With DD-PBE0 on HSE06 geometries, we obtain for a defect pair of aluminum at the zirconium position and chlorine at the oxygen position in m-zirconium dioxide (charge -1, spin 1/2, on the O site with 3 Zr at a mean 2.09 Å, about C1 symmetry, nucleus: Zr with 6 O at 2.11 to 2.29 Å and 1 Cl at 2.52 Å, with the most spin) (remark: not checked against measurements) a C_Q(⁹¹Zr) of -21.7 MHz.